Computed values

Calculations on a regular Si-Si bond with added Cl near the interface of SiO2 on Si(001) (model 2) (1.9 Å into the Si from interface 1) with HISS (remark: one site in one model; a metastable level in HSE06; the defect moves or rebonds away from this site; includes a wider rearrangement of the stack; a lower state of another sort isn't counted; the same calculation in HSE06 missed its lab check) yield an ε(+1/0) − E_VBM, Si of 0.94 eV.
Calculations on a two-atom system of uncharged He and Se in free space (positive sign corresponds to δ+ on Se, lowest electronic state obtained) with scalar-relativistic r²SCAN yield an electric dipole moment μ(r = 0.7 Å) of -1.34 D, an electric dipole moment μ(r = 0.8 Å) of -1.34 D, an electric dipole moment μ(r = 0.9 Å) of -1.33 D, an electric dipole moment μ(r = 1 Å) of -1.31 D, an electric dipole moment μ(r = 1.1 Å) of -1.27 D and an electric dipole moment μ(r = 1.2 Å) of -1.23 D.
Calculations on the gas-phase reaction ZrMe4 → ZrMe3 + Me with ωB97M(2)//PBE0-D3(BJ) (remark: not checked against measurements) yield a BDE at 298 K of 313.2 kJ/mol.
Calculations on Ti on Hf's site in HfO2 (Pca21) (net spin 0 μB at charge 0 and 1 μB at charge -1) with DFT (r2SCAN) (remark: this method missed its lab check) yield an E(-1/0) - E_VBM of 3.29 eV and an E_CBM - E(-1/0) of 1.65 eV.